When IrFeYO$_{6}$ (No. 163) is calculated with r2SCAN+U, the effective density of valence states at 300 K is 3.5e+20 per cm³, the distance to the next valence band of its spin is 0.00 eV and the distance to the valence top of the other spin is 0.51 eV.
When CrNbTa$_{4}$ (No. 123) is calculated with r²SCAN, the mean interband ε2 from 800 to 2500 nm is 31.
We ran r²SCAN on Nd$_{2}$CN$_{2}$S$_{2}$ (No. 12) and found that its volume is 19.2 Å³/atom.
We ran r²SCAN on Rh$_{4}$CoV$_{4}$ (No. 139) and found that its site moments (V) is 0.59 μB, its site moments (Co) is -1.38 μB and its site moments (Rh) is -0.04 μB.
We ran r²SCAN on MoZr (No. 74) and found that its colour CIELAB (L*) is 80, its colour CIELAB (a*) is 0.00, its colour CIELAB (b*) is 0.00 and its colour CIELAB (C*) is 0.00.
When Y2Cu3GaAl4 (P-4m2) is calculated with r²SCAN, the electrons per atom (filled shells, Ga 4p) is 2.5, the band centre from the Fermi level (filled shells, Ga 4p) is -3.48 eV, the electrons per atom (filled shells, Al 3p) is 2.4 and the band centre from the Fermi level (filled shells, Al 3p) is -2.97 eV.
We ran r2SCAN+rVV10 on TiPu$_{3}$K$_{4}$Se$_{8}$ (No. 166) and found that its band centre from the valence band top (filled shells, Ti 3d) is -1.98 eV, its electrons per atom (filled shells, Se 4p) is 4.7 and its band centre from the valence band top (filled shells, Se 4p) is -2.69 eV.
When Ru$_{2}$AcB$_{2}$ (No. 70) is calculated with r²SCAN, the permittivity at 633 nm (ε1) is 11 and the permittivity at 633 nm (ε2) is 18.
When AgPd$_{2}$Cr (No. 123) is calculated with r²SCAN, the states at the Fermi level is 0.60 per eV per atom.
When Ba2Se3 (Cmc21) is calculated with HSE06, the theoretical band gap is 2.10 eV.
When Ga$_{3}$CoSc (No. 221) is calculated with r²SCAN, the permittivity at 633 nm (ε1) is 6.4 and the permittivity at 633 nm (ε2) is 21.
When La$_{3}$TcO$_{9}$B (No. 173) is calculated with r²SCAN, the largest spin moment within a sphere is 0.56 μB and the best other order less best altermagnet is -5.3 meV per magnetic atom.